Calculated properties

## α-cristobalite SiO2(101) with 4.9 single silanols per nm², reaction O-WCl4* + BH3 → O-WHCl3* + BH2Cl (ligand swap with a co-reactant; following O-H* + WCl5 → O-WCl4* + HCl; the grafted W is bonded to one O and one OH of the surface), 1.63 nm² cell
HSE06-D3(BJ)//r2SCAN+rVV10 with a ωB97M-V cluster correction results
remark: not checked against measurements; a lower path may exist
activation barrier (from the adsorbed state): 0.60 eV
transition-state energy (relative to the separated reactants): -0.25 eV
reverse barrier (from the adsorbed state): 0.64 eV
overall barrier (largest rise from any state to a later one, desorption included): 0.88 eV

## Br-Ge(100) surface (2×1, 1 Br on each dimer atom), etch step (*Ge)2(*GeBr)GeBr + MeOH(g) → (*Ge)2(*GeBr)Ge(OCH3) + HBr(g) (MeOH replacing Br), lateral cell size: 1.28 nm²
HSE06-D3(BJ)//r2SCAN+rVV10 with a ωB97M-V cluster correction results
remark: r2SCAN+rVV10 missed its lab check on barriers; the saddle may be that of another motion
activation barrier (from the adsorbed state): 1.11 eV
transition-state energy (relative to the separated reactants): 0.90 eV
reverse barrier (from the adsorbed products): 0.45 eV
overall barrier (largest rise from any state to a later one, desorption included): 1.11 eV

## CH3-terminated Si(111) (one CH3 per top-layer Si), etch step (*Si)3Si(CH3) + HF(g) + HF(g) → (*Si)3SiF + CH4(g) + HF(g) (HF replacing CH3, with a second HF as the proton's relay), lateral cell size: 1.15 nm²
HSE06-D3(BJ)//r2SCAN+rVV10 with a CCSD(T) cluster correction results
remark: r2SCAN+rVV10 missed its lab check on barriers; a lower path may exist
activation barrier (from the adsorbed state): 2.55 eV
transition-state energy (relative to the separated reactants): 2.14 eV
reverse barrier (from the adsorbed products): 3.89 eV

## (0001) surface of β-Si3N4 with 6.0 NH2 nm⁻² and 6.0 NH nm⁻², etch step (*N)2(*NH)Si(NH2) + HF(g) + MeOH(g) → (*N)2(*NH)SiF + CH3OH(g) + NH3(g) (HF replacing NH2, with MeOH as the proton's relay), in-plane supercell area: 1.50 nm2
ωB97M-V//r2SCAN+rVV10 results
remark: r2SCAN+rVV10 missed its lab check on barriers; other bonds change too
activation barrier (from the adsorbed state): 1.01 eV